DFT results

rev-vdW-DF2 predicts that the reaction Ru(CH2CHCHCH2)(PhEt)* → Ru(cyclo[C(CHCH3)CHCHCHCHCH])(CH2CHCHCH2)* + H* on Ru(0001) (PhEt: ethylbenzene) has a TS C···H distance (bond cleavage) of 1.43 Å, an absolute value of the transition-state imaginary frequency, frozen slab of 766 cm-1, a q<sub>Bader</sub>(ads) at the TS of -0.38 e and a zero-point energy correction to the forward activation energy of -0.11 eV.